DFT results

| Crystal | Symmetry | Method | Polycrystalline shear modulus in the Voigt-Reuss-Hill approximation [GPa] | VRH-averaged elastic modulus E [GPa] | Elastic stiffness c11 [GPa] | Elastic stiffness c12 [GPa] | Elastic stiffness c13 [GPa] | Elastic stiffness c33 [GPa] |
|---|---|---|---|---|---|---|---|---|
| tetragonal W-V-Ir compound WVIr2 | P4/mmm, tetragonal | PET-OMat-S (machine-learned potential) | 153.4 | 389.3 | 557.0 | 89.91 | 194.8 | 452.4 |